Within DFT-LDA, TaWMo (Fmm2) is found to have a formation energy of -0.09 eV/atom.
Within PET-OMAD-S (machine-learned potential), tetragonal titanium aluminum indium carbide Ti₆AlInC₂ (No. 123) (1 + 1 superlattice) is found to have a bulk modulus of 147 GPa.
Within PBE0@PBE, a 2D sheet of gallium monotelluride (two layers, parallel, Te over a hollow) is found to have a calculated smallest direct gap of 2.499 eV.
A 2D sheet of diindium trisulfide (two layers, turned 180°, S over S) was studied in PET-OMAD-S+D3(BJ) (machine-learned potential), where its binding energy of the two layers equals 0.320 J/m².
orthorhombic SiGeO₄ (No. 65) (1 + 1 superlattice) was studied in DFT (PBE), where its mean distance from Si to its 6 nearest neighbours equals 1.813 Å.
Sb3AlAs2P2 (Pmm2) (1 + 1 superlattice) was studied in MACE-MPA-0 (machine-learned potential), where its shear modulus (Hill average) equals 12.61 GPa, its Young's modulus (Hill average) equals 34.54 GPa, its highest zone-centre vibration of the computed cell equals 336.0 cm⁻¹, its Poisson's ratio (Hill average) equals 0.370, its longitudinal speed of sound in a polycrystal equals 3.462 km/s and its transverse speed of sound in a polycrystal equals 1.573 km/s.
Within PBE+D3(BJ), a 2D sheet of gallium monoselenide (two layers, parallel, Se over Ga) is found to have a lattice constant a of 3.777 Å, a mean distance to the nearest neighbour of 2.468 Å, a height between the outermost atoms of 12.79 Å and a spacing of the two layers' centres of 7.963 Å.
Within non-SCC DFTB+LJ (tight binding), a 2D sheet of boron nitride is found to have a calculated band gap of 3.94 eV.